K₂ZnSnSe₄ (I4̄2m, No. 121) was studied in r²SCAN+rVV10, where its Zn quadrupolar coupling constant CQ (absolute value) equals 4.23 MHz, its max. NQR freq. (Zn) equals 1.27 MHz, its principal EFG component Vzz at the Sn site equals -3.65 ×10²¹ V/m², its asymmetry parameter of the electric field gradient at Sn equals 0.00, its principal EFG component Vzz at the Se site equals 28.9 ×10²¹ V/m² and its asymmetry parameter of the electric field gradient at Se equals 0.62.
Within r2SCAN, tetragonal Cu₃AsS₄ is found to have a S quadrupolar coupling constant CQ (absolute value) of 31.4 MHz and a max. NQR freq. (S) of 15.7 MHz.
Within r²SCAN+U, monazite lanthanum chromate(V) is found to have a Cr quadrupolar coupling constant CQ (absolute value) of 22.2 MHz and a max. NQR freq. (Cr) of 12.2 MHz.
CsZnBr₃ (C2/m, No. 12) was studied in r²SCAN+rVV10, where its Zn quadrupolar coupling constant CQ (absolute value) equals 10.4 MHz and its max. NQR freq. (Zn) equals 2.82 MHz.
HfTiGe₂O₈ (I4̄m2, No. 119) was studied in r2SCAN, where its Ti quadrupolar coupling constant CQ (absolute value) equals 27.4 MHz and its max. NQR freq. (Ti) equals 5.87 MHz.
NiAlCrO₄ (P4₁, No. 76) was studied in r²SCAN+U, where its Al quadrupolar coupling constant CQ (absolute value) equals 2.34 MHz, its max. NQR freq. (Al) equals 0.642 MHz, its principal EFG component Vzz at the Cr site equals -1.78 ×10²¹ V/m², its asymmetry parameter of the electric field gradient at Cr equals 0.24, its Cr quadrupolar coupling constant CQ (absolute value) equals 6.47 MHz and its max. NQR freq. (Cr) equals 3.27 MHz.
C14H16MgN2O12 (P-1) was studied in r²SCAN+rVV10, where its Mg quadrupolar coupling constant CQ (absolute value) equals 4.04 MHz and its max. NQR freq. (Mg) equals 1.18 MHz.
VMnNiPt (Pmmm) was studied in r2SCAN, where its Mn quadrupolar coupling constant CQ (absolute value) equals 12.3 MHz, its max. NQR freq. (Mn) equals 3.66 MHz, its principal EFG component Vzz at the Ni site equals -0.74 ×10²¹ V/m², its asymmetry parameter of the electric field gradient at Ni equals 0.94, its Ni quadrupolar coupling constant CQ (absolute value) equals 2.91 MHz and its max. NQR freq. (Ni) equals 1.66 MHz.
Within r²SCAN+U+rVV10, Rb2LiTiCl6 (C2/m) is found to have a Li quadrupolar coupling constant CQ (absolute value) of 0.048 MHz, a max. NQR freq. (Li) of 0.025 MHz, a principal EFG component Vzz at the Ti site of 8.51 ×10²¹ V/m², an asymmetry parameter of the electric field gradient at Ti of 0.66, a Ti quadrupolar coupling constant CQ (absolute value) of 50.9 MHz and a max. NQR freq. (Ti) of 10.4 MHz.
Y₅Co₂Bi (I4/mcm, No. 140) was studied in r2SCAN, where its Bi quadrupolar coupling constant CQ (absolute value) equals 47.4 MHz and its max. NQR freq. (Bi) equals 7.86 MHz.
Within r²SCAN+U+rVV10, Cs₂InTiCl₆ (Immm, No. 71) is found to have an In quadrupolar coupling constant CQ (absolute value) of 10.7 MHz, a max. NQR freq. (In) of 1.77 MHz, a principal EFG component Vzz at the Ti site of 8.68 ×10²¹ V/m², an asymmetry parameter of the electric field gradient at Ti of 0.08, a Ti quadrupolar coupling constant CQ (absolute value) of 51.9 MHz and a max. NQR freq. (Ti) of 11.1 MHz.
Eu2(CN2)Br2 (C2/m) was studied in r2SCAN, where its Br quadrupolar coupling constant CQ (absolute value) equals 15.4 MHz and its max. NQR freq. (Br) equals 8.31 MHz.